fcc nickel, Hf on a lattice site, 1 in 27 by PBEsol (remark: doubtful) => total spin moment ms of the cell 12.71 Bohr magnetons
RbTiSe2, (001) film, about 8 Å thick (on the ordered crystal's own axes), with S for the outermost Se by HISS => VBM depth below vacuum 5.31 eV
YHBrI [R3m] by HSE06+D3 => calculated Eg 4.10 eV
LaFeSi2 (lanthanum iron silicide) [Cmcm], (100)-oriented surface, 8.2 Å film by PBEsol => average DOS within approximately ±0.2 eV of the Fermi level 0.748 states/eV per atom, spin polarisation of the electronic states near the Fermi level -64.19 %, largest local spin magnetic moment μ_spin 1.174 Bohr magnetons
ScCuSnS3 (scandium copper tin sulfide) [P21/m], Pb on the Cu site, 1 in 6 by r2SCAN => relative change in volume per atom 9.341 %
BaFe2C2 (barium iron carbide) [I4/mmm], neutral Ba vacancy, 25-atom cell, from the pure elements by HSE06 (remark: doubtful: it includes the strain energy of another functional's geometry) => energy of formation 1.13 eV
Ta-Mo-Ga compound Ta2MoGa2 [P4/mbm], (100)-oriented surface, 6.7 Å film by r2SCAN => average DOS within approximately ±0.2 eV of the Fermi level 0.821 states/eV per atom
D022 niobium trialuminide [I4/mmm], Rh on the Nb site, 1 in 9 by HSE06 => average DOS within approximately ±0.4 eV of the Fermi level 0.126 states/eV per atom
Sc3AlN4 [Pmmn], (001) surface, 12.3 Å film by HSE03 => calculated Eg 1.36 eV
Ru-Ni-Cu compound Ru3Ni2Cu [C2] by PBEsol => cell volume per atom 12.1 Å³ per atom
Al4Se3S3 [Cm] by rVV10 => cell volume per atom 21.9 Å³ per atom
Ru-Co-Ni-Al compound Ru2CoNi3Al6 [P3m1], neutral antisite Al on the Ru sublattice (next to 8 Al, 3 Ni and 3 Ru), 48-atom cell, from the pure elements by LDA (remark: doubtful: it includes the strain energy of another functional's geometry) => energy of formation 0.75 eV
HfZr3Sb2P2 [P3m1], Se substituting for P (next to 3 Hf and 3 Zr), 1 in 8 by HSE06 => average DOS within approximately ±0.4 eV of the Fermi level 0.217 states/eV per atom
PtCoO2 (platinum cobalt oxide) [R-3m], Se on the Co site, 1 in 7 by TM => average DOS within approximately ±0.4 eV of the Fermi level 0.445 states/eV per atom
Sr-Au-Ga compound Sr2Au6Ga3 [R-3c], Cd on the Ga site, 1 in 12 by r2SCAN => average DOS within approximately ±0.4 eV of the Fermi level 0.325 states/eV per atom
Y2Cu3InGa4 [C222], Sn substituting for Ga (site 1 of 3), 1 in 12 by r2SCAN => average DOS within approximately ±0.4 eV of the Fermi level 0.320 states/eV per atom
Ti-Cr-Ir compound Ti2CrIr [Fm-3m], (110)-oriented surface, 8.6 Å film by PBEsol => work function φ 4.61 eV
ZnGePAs [Cc], (010)-oriented surface, 3.9 Å film by PBEsol => γ_surf 0.64 J/m2
RuRh2Pd [R-3m], (11-20) surface, 6.7 Å film by r2SCAN => γ_surf 2.50 J/m2
HfTiSi (hafnium titanium silicide) [Pnma], (010)-oriented surface, 5.5 Å film by r2SCAN+SOC (remark: doubtful: it includes the strain energy of another functional's geometry) => γ_surf 2.30 J/m2
lithium manganese phosphate [Cmcm], neutral P vacancy, 28-atom cell, from the pure elements by HSE06 (remark: not the ground state; doubtful: it includes the strain energy of another functional's geometry) => energy of formation 11.33 eV
Ta2TiC2Si [I4mm], neutral Si vacancy, 30-atom cell by HSE12s => average DOS within approximately ±0.4 eV of the Fermi level 0.310 states/eV per atom
Ba3As2O8 [R-3m], S on the O site (2-fold site), 1 in 16 by r2SCAN => calculated largest Eg near the Fermi energy 4.214 eV, calculated HOMO-LUMO gap 4.214 eV
iron tetraboride [P63/mmc], (10-10)-oriented surface, 9.9 Å film by r2SCAN => γ_surf 2.30 J/m2